compound & space group & case & theory & result \\
\hline
Cu$_{2}$SnSb & R3m & - & r²SCAN+SOC & electronic density of states near the Fermi level (within about 0.2 eV) 0.400 states/eV per atom; mean Fermi speed 9.372 10⁵ m/s \\
MnPt5 & Cmmm & -2% biaxial strain in the (010) plane & SCAN+rVV10 & electronic density of states near the Fermi level (within about 0.2 eV) 0.738 states/eV per atom; spin polarization near E$_{F}$ 20.11 %; maximum atom-resolved spin moment 4.083 μB \\
BaTiP$_{2}$ & R-3m & - & vdW-DF-C09 & electronic density of states near the Fermi level (within about 0.2 eV) 0.273 states/eV per atom; mean Fermi speed 5.058 10⁵ m/s \\
ZrTiCSe & R3m & - & LDA (VWN) & electronic density of states near the Fermi level (within about 0.2 eV) 0.177 states/eV per atom; mean Fermi speed 3.300 10⁵ m/s \\
AuCu$_{5}$Ga$_{2}$ & I4/mmm & - & r²SCAN+SOC & electronic density of states near the Fermi level (within about 0.2 eV) 0.290 states/eV per atom \\
TaRuPtNi & Pmmm & - & PBEsol & electronic density of states near the Fermi level (within about 0.2 eV) 0.772 states/eV per atom; mean Fermi speed 2.837 10⁵ m/s; shear modulus (VRH average) 142.4 GPa; Hill-averaged Young's modulus 366.1 GPa; direction-averaged Drude plasma frequency 4.316 eV; orientation-averaged ρλ product 10.74 10⁻¹⁶ Ω m² \\
Mn$_{2}$CoZn & P4mm & at 5 GPa & PBEsol+SOC & electronic density of states near the Fermi level (within about 0.2 eV) 0.929 states/eV per atom; maximum atom-resolved spin moment 3.082 μB; maximum absolute local orbital moment 0.042 μB \\
CuAg & Pmmn & on the lattice of AuAg & AM05 & electronic density of states near the Fermi level (within about 0.2 eV) 0.300 states/eV per atom; mean Fermi speed 10.24 10⁵ m/s \\
NiAl$_{5}$ & P-3m1 & - & PBEsol & electronic density of states near the Fermi level (within about 0.2 eV) 0.395 states/eV per atom \\
Sr2PdPtSn6 & Amm2 & - & r2SCAN & electronic density of states near the Fermi level (within about 0.2 eV) 0.346 states/eV per atom \\
LaTiRh$_{2}$Zn & I-4m2 & on the lattice of LaTiPt2Zn & HSE06 & electronic density of states near the Fermi level (within about 0.2 eV) 0.527 states/eV per atom \\
Nb3Ru & P4/mmm & - & HSE06 & electronic density of states near the Fermi level (within about 0.2 eV) 0.409 states/eV per atom; mean Fermi speed 6.850 10⁵ m/s \\
NbNi$_{2}$Ga & Fm-3m & on the lattice of VNi2Ga & WC & electronic density of states near the Fermi level (within about 0.2 eV) 0.544 states/eV per atom; mean Fermi speed 3.440 10⁵ m/s; maximum atom-resolved spin moment 0.000 μB \\
YZrZn$_{2}$ & P4/mmm & - & PBEsol & electronic density of states near the Fermi level (within about 0.2 eV) 0.849 states/eV per atom; mean Fermi speed 2.436 10⁵ m/s; shear modulus (VRH average) 37.23 GPa; Hill-averaged Young's modulus 97.87 GPa; elastic stiffness constant C$_{11}$ 112.5 GPa; elastic stiffness constant C$_{12}$ 75.27 GPa \\
TiMoAl & P6$_{3}$/mmc & - & MS2 & electronic density of states near the Fermi level (within about 0.2 eV) 0.529 states/eV per atom \\
ZnTiGa$_{2}$ & P4/mmm & on the lattice of MgTiGa2 & MS2 & electronic density of states near the Fermi level (within about 0.2 eV) 0.323 states/eV per atom; mean Fermi speed 6.466 10⁵ m/s \\